DFT results

Crystal & Space group & Case & Functional & Volume per atom [Å^3/atom] \\
\hline
C₇H₅P & No. 7 & at 1.5 GPa & MACE-MPA-0+D3(BJ) (machine-learned potential) & 10.5 \\